{"formula": "NiPt", "sg": "R-3m", "case": "under biaxial strain of +0.75% in the (10-10) plane", "xc": "DFT-r2SCAN", "calculated energy gap [eV]": 0.00, "expt.": "unstrained Pt0.5Ni0.5 (alloy, disordered fcc, Fm-3m): band gap = 0 eV (a metal, no gap)"}
{"formula": "HfPt2Ga", "sg": "P63/mmc", "case": "+1.5% biaxial strain in the (11-20) plane", "xc": "DFT-r2SCAN", "remark": "without LO-TO splitting", "highest phonon wavenumber at q = 0 (without LO–TO splitting) [cm⁻¹]": 226}
{"formula": "CsLi3Cl4", "sg": "Cmmm", "xc": "r2SCAN+D3(BJ)", "highest Γ-point phonon frequency of the simulation cell [cm⁻¹]": 318.5}
{"formula": "Ba2CdO3", "sg": "P-3m1", "xc": "LDA (VWN)", "calculated energy gap [eV]": 1.72}